Calculated properties

According to r²SCAN with HSE06 band edges, AlGaSb$_{2}$ (001) contacted by Pb (remark: this method failed a lab check: a barrier's change between two contacts on one III–V crystal; this method failed a lab check: a barrier's change between two nitrides or other such compounds on Si or Ge) has a Φ$_{Bn}$ of 0.654 eV and a Φ$_{Bp}$ of 0.194 eV.
According to HSE06 with r²SCAN's spin-orbit shift, a PtS$_{2}$/HfS$_{2}$ van der Waals heterostructure has a computed band gap E$_{g}$ of the bottom layer of 2.01 eV and a computed band gap E$_{g}$ of the top layer of 2.62 eV.
At the r²SCAN+rVV10 with HSE06 band edges level, R$\bar{3}$m Sr$_{2}$NBr (0001) with a C2/c PrNbO$_{4}$ (22$\bar{1}$) overlayer (remark: 4f levels left out) shows a band offset VBM(film) − VBM(substrate) of -2.17 eV and a band offset CBM(film) − CBM(substrate) of 0.187 eV.
At the r²SCAN+rVV10 level, Im$\bar{3}$m Ta (100)/Ccce AuSn$_{4}$ (010) shows a work of separation of 2.91 J m-2, a shortest nearest-neighbour distance across the interface of 2.72 angstrom and a junction contact potential of -0.339 eV.
According to r²SCAN+rVV10 with HSE06 band edges, Cr (110) on LiF (001) (rock salt structure) has a Φ$_{Bn}$ of 5.87 eV.
At the r²SCAN+rVV10 level, Fm$\bar{3}$m Ir (111)/P2$_{1}$/m Nb$_{2}$Se$_{3}$ (10$\bar{1}$) shows a work of separation of 1.62 J m-2, a shortest nearest-neighbour distance across the interface of 2.45 angstrom and a junction contact potential of 0.797 eV.
According to r²SCAN+rVV10, bilayer NiGa2S4 (remark: this method failed a lab check: work of separation) has a work of separation of 0.264 J m-2.
According to r²SCAN+rVV10, P63/mmc Nb2AlC(0001) on Ibam SiSe2(100) (remark: this method failed a lab check: work of separation) has a work of separation of 2.56 J m-2.